First-principles data

We ran MACE-MPA-0 (machine-learned potential) on tetragonal NiAu4 intermetallic (space group I4/m) (remark: without LO-TO splitting) and found that its ω_max(Γ) is 141 cm-1.

When hexagonal cobalt nickel indium antimonide Co2Ni2InSb (space group P-6m2) is calculated with SevenNet-0 (machine-learned potential) (remark: not the ground state; without LO-TO splitting), the ω_max(Γ) is 212 cm-1.

We ran SevenNet-l3i5 (machine-learned potential) on tetragonal iron germanide Fe4Ge (space group I4/m) (remark: doubtful: it relaxed to a cell whose proportions differ from the given one's by over 8%; without LO-TO splitting) and found that its ω_max(Γ) is 211 cm-1.

We ran DFT (PBEsol) on hexagonal titanium zinc arsenide Ti6ZnAs2 (space group P-62m) (remark: without LO-TO splitting) and found that its ω_max(Γ) is 331 cm-1.

We ran DFT (PBEsol) on orthorhombic Cd2 S4 Se1 Zn3 (space group Imm2) (remark: without LO-TO splitting) and found that its ω_max(Γ) is 312 cm-1.

We ran PET-OMat-S (machine-learned potential) on rhombohedral CaIr2RhAl4 intermetallic (space group R-3m) (remark: without LO-TO splitting) and found that its ω_max(Γ) is 341 cm-1.

We ran CHGNet 0.3.0 (machine-learned potential) on rhombohedral cobalt osmium fluoride CoOsF6 (space group R-3) (remark: without LO-TO splitting) and found that its ω_max(Γ) is 540 cm-1.

When tetragonal yttrium gold telluride Y5AuTe4 (space group I4/m) is calculated with PET-OMAD-S (machine-learned potential) (remark: without LO-TO splitting), the ω_max(Γ) is 183 cm-1.

When Zr2Ta2Rh (space group I4/mmm) is calculated with DFT (PBEsol) (remark: without LO-TO splitting), the ω_max(Γ) is 217 cm-1.

When cubic VIrCoAl intermetallic (space group F-43m) is calculated with SevenNet-0 (machine-learned potential) (remark: without LO-TO splitting), the ω_max(Γ) is 258 cm-1.

We ran PET-MAD-S 1.6 (machine-learned potential) on rhombohedral Hg2 Se1 Te4 Zn3 (space group R3m) (remark: without LO-TO splitting) and found that its ω_max(Γ) is 217 cm-1.

We ran r2SCAN meta-GGA on tetragonal CoPt5Cu4 intermetallic (space group P4/mmm) (remark: without LO-TO splitting) and found that its ω_max(Γ) is 247 cm-1.

When hexagonal scandium tin silicide Sc6Sn2Si (space group P-62m) is calculated with DFT (PBEsol) (remark: without LO-TO splitting), the ω_max(Γ) is 334 cm-1.

When tetragonal V3Ru2 intermetallic (space group P4/mmm) is calculated with MACE-MPA-0 (machine-learned potential) (remark: without LO-TO splitting), the ω_max(Γ) is 303 cm-1.

We ran SevenNet-l3i5 (machine-learned potential) on Hf2ZrPd4Si4 (space group Immm) (remark: without LO-TO splitting) and found that its ω_max(Γ) is 380 cm-1.

We ran DFT (PBEsol) on tetragonal Hf2Pd3Ag intermetallic (space group P4mm) (remark: without LO-TO splitting) and found that its ω_max(Γ) is 188 cm-1.